Calculations on the initial uptake of bis(ethylcyclopentadienyl)ruthenium after the inhibitor acetylacetone (enol) (100 Pa; a layer with a one-molecule gap in each cell wherever it stays) on bare Ru(0001) versus β-Si3N4(0001) with 6.0 OH and 6.0 NH per nm² (precursor at 10 Pa) with transition-state theory on rev-vdW-DF2//r2SCAN+rVV10 (no better than guessing on published processes) (remark: this method missed its lab check on sticking probabilities; first steps on ideal surfaces, not a film's selectivity; the slab has a lower form; this approach missed its lab check on selectivity; uptake on Ru(0001) may be too high) yield a lg of the uptake rate on Ru(0001) relative to that on hydroxylated Si3N4, at 150 °C of 20.7, a lg of the uptake rate on Ru(0001) relative to that on hydroxylated Si3N4, at 250 °C of 15.5 and a lg of the uptake rate on Ru(0001) relative to that on hydroxylated Si3N4, at 350 °C of 12.0.